Computed values

- lead-doped HfO$_{2}$, antipolar orthorhombic phase (Pbca), 3.12% of cation sites doped, 1.56% of oxygen sites vacant as compensation, stress-free, one quasi-random Hf31PbO63 cell: r2SCAN+rVV10 mean Bader charge of Pb 1.37 e, mean Bader charge of Hf 2.73 e, mean Bader charge of O -1.36 e
- Pca2₁ Hf$_{0.5}$Zr$_{0.5}$O$_{2}$ with 3.12% Pb on cation sites, compensated by vacancies on 1.56% of O sites, stress-free, one quasi-random Zr16Hf15PbO63 cell: r2SCAN+rVV10 mean Bader charge of Pb 1.37 e, mean Bader charge of Hf 2.73 e, mean Bader charge of Zr 2.69 e, mean Bader charge of O -1.35 e